Simulation summary

We ran DD-PBE0 on HSE06 geometries on a complex of the H interstitial and a W atom occupying a Hf lattice site in HZO (HfZrO₄) (Pc) (polar orthorhombic phase, Hf and Zr in alternate (001) planes, charge +1, spin 1, about C1 symmetry, nucleus: W with 7 O at 2.03 to 2.21 Å and 1 H at 2.41 Å, part of the defect and with the most spin) (remark: transition-metal guests' couplings missed their lab check; the orbital term is left out, and may be large; the isotropic part lacks core polarization) and found that its axial part b of the tungsten-183 hyperfine interaction (A∥ = a_iso + 2b) is 9.69 MHz.

We ran DD-PBE0 on HSE06 geometries on a complex of a W atom occupying a Hf lattice site and a Ca atom occupying a Hf lattice site in m-hafnium oxide (charge +1, spin 1/2, about C1 symmetry, nucleus: W with 7 O at 1.81 to 2.30 Å, part of the defect, 3.76 Å from the atom with the most spin) (remark: transition-metal guests' couplings missed their lab check; this charge is never the stable one; the isotropic part lacks core polarization) and found that its axial part b of the tungsten-183 hyperfine interaction (A∥ = a_iso + 2b) is -0.07 MHz.

We ran r2SCAN on HSE06 geometries on W on Ga's site in wurtzite GaN (P63mc) (charge +2, spin 1/2, about Cs symmetry, nucleus: W with 4 N at 1.91 to 1.94 Å, part of the defect and with the most spin) (remark: transition-metal guests' couplings missed their lab check; the orbital term is left out, and may be large; the isotropic part lacks core polarization; in a test radical the isotropic part was over 25% off the all-electron value) and found that its axial part b of the tungsten-183 hyperfine interaction (A∥ = a_iso + 2b) is 23.9 MHz.